DFT results

Task: estimate the LAK on r2SCAN geometries result for an O atom (bonded to 1 In, 2 Ga and 1 Zn; 3.53 Å from the defect) at interstitial H (charge +1; as a hydroxyl; nearest metals In at 2.5 Å, In at 2.7 Å, Ga at 2.7 Å, Ga at 2.9 Å and In at 3.1 Å) in InGaZnO₄ with an amorphous structure (remark: such values missed their lab check; a learned potential made the glass).
Answer: ¹⁷O C_Q -2.20 MHz